Simulation summary

We ran LAK on P substituting for S (site 1 of 2) in Ga8TeSe5S2 [P1] (1 in 4) (remark: doubtful: the moment doesn't fit the electron count, so bands are partly filled on this k-mesh) and found that its net spin moment of the cell is 0.556 μB and its largest spin moment on one atom is 0.073 μB.

We ran HSE06 on Zn substituting for Cd in orthorhombic ordered Cd<sub>0.25</sub>Hg<sub>0.75</sub>S [Pmn2<sub>1</sub>] (1 out of 4) (remark: doubtful: it includes the strain energy of another functional's geometry) and found that its substitution energy is -0.28 eV.